rhombohedral ordered Ga₀.₅Al₀.₅P₀.₅Sb₀.₅ (112̄0) (R3m, no. 160), slab thickness = 4.1 Å
functional: DFT (PBEsol)
CBM depth below vacuum: 3.74 eV

Ni2GaAl2 (P3m1), (11-20) surface, 8.0 Å film
functional: DFT (PBE)
E_vac − EF: 4.69 eV